DFT results

InGa2Al2As5 in I-4m2 by r2SCAN => reciprocal of the direction-averaged inverse hole effective mass 0.178 m0, G_VRH 41.11 GPa, polycrystalline Young's modulus (Hill) 103.3 GPa, C11 134.4 GPa, C12 25.77 GPa
AlMg₂NaS₄ in I-42m by PBEsol (remark: doubtful) => reciprocal of the direction-averaged inverse hole effective mass 1.745 m0